Calculations on neutral loss of NH₂ on electron ionization of gaseous Sc(NH₂)₃ (products: Sc(NH₂)₂⁺ + NH₂ + 2 e⁻) with PBE0-D3(BJ)//ωB97X-D3(BJ) (remark: not checked against measurements) yield a 0 K thermochemical threshold energy of 9.96 eV.
With r²SCAN + Boltzmann transport with a constant relaxation time, we obtain for L21 Ni₂TaAl (r2SCAN structure) (remark: this method missed its lab check on Hall coefficients for a constant mean free path; the lattice has imaginary phonons at 295 K in one or more functionals) an ordinary low-field Hall coefficient RH at 295 K (negative for electrons) of 1.35 ×10⁻¹⁰ m³/C.
Calculations on the surface reaction Al(CH₃)Cl₂* → Al(CH₃)Cl* + Cl* on the Al-terminated γ-TiAl(110) surface with rev-vdW-DF2 (remark: this method puts whole depositions too far uphill) yield a ΔEr (each adsorbed species calculated separately) of 0.19 eV.
With r²SCAN+rVV10//rev-vdW-DF2, we obtain for CH₃CHCHC adsorbed on the Ni/Si-terminated NiSi(111) surface (remark: the same calculation in rev-vdW-DF2 missed its lab check) a formation energy w.r.t. CH₄(g) + H₂(g) of 3.90 eV.
With r²SCAN+rVV10, we obtain for a C atom (in C2H6N; bonded to 3 H and N; one of 2 alike) of reacted SiH(NMe2)3 (split into C4H13N2Si (on O) and C2H6N (on Si)) on amorphous SiO₂ after drying, with 1.4 free OH/nm² and exposed, strained Si centers (coverage 0.69 per nm²) (remark: one small patch, and a learned potential made the glass; the surface is metastable, as it has a lower form; other products may be lower) a distance from C to its nearest bonded H neighbour of 1.09 Å, a longest C–H bond length of 1.10 Å, a bond distance R(C–N) of 1.45 Å and a height h above the top non-H atom of the adsorbate-free slab of 0.5 Å.
Calculations on the gas-phase reaction TiEt4 → TiEt3 + Et with ωB97M-V//PBE0-D3(BJ) yield a bond dissociation enthalpy at 298 K of 244.9 kJ mol⁻¹, a reaction Gibbs energy, ΔrG, at T = 298 K and p = 1 bar of 191 kJ mol⁻¹, a reaction Gibbs energy, ΔrG, at T = 500 K and p = 1 bar of 153 kJ mol⁻¹ and a reaction Gibbs energy, ΔrG, at T = 700 K and p = 1 bar of 116 kJ mol⁻¹.
Calculations on a superlattice of alternating (001) layers of perovskite SrTiO₃ and BaZrO₃ (3 and 1 cation planes in turn, stress-free, space group Pc, pseudocubic axes a ≤ b) with DFT-LDA (remark: not checked against measurements; the cell is polar, so this may be a frozen ferroelectric's response; omits the quantum motion that keeps real SrTiO3 non-polar) yield a point-charge polarization with formal ionic charges of 16.6 μC cm⁻².
Calculations on a short-circuited Ir(111)/ZrO₂(111)/Ir(111) capacitor with the film in the ferroelectric Pca2_1 phase (6 cation planes thick, fcc Ir strained to fit the film, abrupt single-domain model, polarization counted from cubic fluorite) with TASK on r²SCAN+rVV10 geometries (remark: the same calculation in HSE06 missed its lab check) yield an n-type Schottky barrier with polarisation pointing away from the interface of 2.29 eV, a conduction-band offset from the electrode Fermi level (P toward the interface) of 2.49 eV, a p-type Schottky barrier with polarisation pointing away from the interface of 2.80 eV and a hole barrier height for polarization directed toward the interface of 2.59 eV.
Calculations on C at the coincidence interface of Ru(0001) with TiN(001) (one solute atom per 1.01 nm², matched at 16:11 surface cells, rotated by 4.3°, TiN strained by 3.1% and -0.2%) with DFT (PBEsol) (remark: the same calculation in r2SCAN missed its lab check; an idealized interface, with no sites tried inside the TiN) yield a change in Griffith work of interfacial separation per solute atom (Rice-Wang, negative if embrittling), solute on the ruthenium fracture surface of -0.66 eV.
Calculations on the reaction O-H* + MoO2Cl2 → O-MoO2Cl* + HCl at a full inhibitor layer of CF3C2H4SH (bound by CF3C2H4SH + OH* → C3H4SF3* + H2O; 2.7 per nm²) on a-Al₂O₃ (7.2 OH/nm²) (1.11 nm² cell) with optB88-vdW//r²SCAN+rVV10 (remark: not checked against measurements; one patch of a glass that a learned potential made; the separated products may be too high; the slab has a lower form) yield a reaction energy from the separated reactants to the separated products of -0.41 eV.
With r²SCAN-D4/SMD//B3LYP-D4, we obtain for Si nitride Si-N bond cleavage by HF + H₃O⁺ (Si(OH)₃-NHSiF₃ cluster, water as solvent) (3 further explicit waters, etchant at 1 mol/L, its parts already together, an alternative to the lowest path found, associative path) (remark: this method missed its lab check; ωB97M-V's Si-N barriers are far below those from measured etch rates) an effective activation Gibbs energy at 25 °C (maximum rise above the lowest preceding minimum, reactants included) of 53.8 kJ mol⁻¹.
Calculations on antipolar orthorhombic (Pbca) HfO2 with Sr on 6.25% of the cation sites and compensating vacancies on 3.12% of the O sites, with the dopants filling adjacent cation planes in turn, normal to the polar phase's b axis (stress-free, Hf30Sr2O62 cell) with r2SCAN meta-GGA (remark: not checked against measurements) yield a shortest axis of the pseudocubic unit cell of 5.020 Å, a second-longest pseudocubic lattice parameter of 5.119 Å and a longest pseudocubic lattice parameter of 5.267 Å.